DFT results

| Compound | Case | Theory | Remark | q_O (IAO, ground state) [e] |
|---|---|---|---|---|
| a-HfO₂/a-In₃GaZn₂O₈ stack | O atom (bonded to 1 O at 1.46 Å and 2 Hf at 2.19 to 2.32 Å; 2.7 Å from the defect's centre; 3.9 Å into the amorphous HfO2 from the interface) at interstitial O (charge 0; 2.8 Å into the amorphous HfO2 from the interface) in a stack | DFT-HSE06 | one small model of the interface; includes a wider rearrangement of the stack; atoms move off their sites | -0.46 |
| a-SiO₂/a-InGaZnO₄ stack | O atom (bonded to 1 Ga at 1.97 Å and 2 In at 2.10 to 2.11 Å; 2.4 Å from the defect's centre; 1.4 Å into the amorphous InGaZnO4 from the interface) at an O vacancy (charge +2; 2.2 Å into the amorphous InGaZnO4 from the interface) in a stack | DFT-HSE06 | one small model of the interface; includes a wider rearrangement of the stack; an unsure alignment; the defect has rebonded away from its first site | -0.84 |
| a-Al₂O₃/a-In₃GaZn₂O₈ stack | O atom (bonded to 1 C at 1.30 Å and 1 In at 2.22 Å with an angle of 110°; bonded to the added C; 1.4 Å into the amorphous In3GaZn2O8 from the interface) at C on O's site with added H (charge +7; 0.6 Å into the amorphous In3GaZn2O8 from the interface) in a stack | DFT-HSE06 | one small model of the interface; includes a wider rearrangement of the stack; an unsure alignment; atoms move off their sites | -0.57 |
| a-Al₂O₃/a-InGa₃Zn₂O₈ stack | O atom (bonded to 4 Al at 1.89 to 2.13 Å; 2.6 Å from the defect's centre; 1.9 Å into the amorphous Al2O3 from the interface) at an O vacancy (charge 0; 1.9 Å into the amorphous Al2O3 from the interface) in a stack | DFT-HSE06 | one small model of the interface | -0.86 |
| amorphous Al2O3 on amorphous InGaZnO4 | O atom (bonded to 1 Al at 1.77 Å and 2 In at 2.02 to 2.15 Å; 3.1 Å from the defect's centre; 2.0 Å into the amorphous InGaZnO4 from the interface) at an O vacancy with added S (charge 0; 1.6 Å into the amorphous InGaZnO4 from the interface) in a stack | DFT-HSE06 | one small model of the interface | -0.89 |
| Al₂O₃/Al₀.₂₅Ga₀.₇₅N(0001) interface | O atom (bonded to 2 Al at 1.76 to 1.79 Å and 1 Ga at 2.06 Å; 2.5 Å from the defect's centre; 1.1 Å into the amorphous Al2O3 from the interface at the Ga face (0001) of Al0.25Ga0.75N) at an O vacancy (charge +2; 3.0 Å into the amorphous Al2O3 from the interface at the Ga face (0001) of Al0.25Ga0.75N) in a stack | DFT-HSE06 | one small model of the interface; the glass has partly ordered | -0.84 |
| a-Al₂O₃/a-SiO₂ stack | O atom (bonded to 2 Si at 1.55 to 1.68 Å with an angle of 146°; 2.4 Å from the defect's centre; 6.4 Å into the amorphous SiO2 from the other interface) at an O vacancy (charge +2; 5.9 Å into the amorphous SiO2 from the interface) in a stack | DFT-HSE06 | one small model of the interface | -0.86 |
| HfO2 on Si(001) | O atom (bonded to 3 Hf at 2.03 to 2.16 Å; 4.6 Å from the defect's centre; 4.4 Å into the amorphous HfO2 from the interface) at a Si dangling bond (backed by three Si) with added O (charge -1; 0.1 Å into the amorphous HfO2 from the interface) in a stack | DFT-HSE06 | one small model of the interface | -0.77 |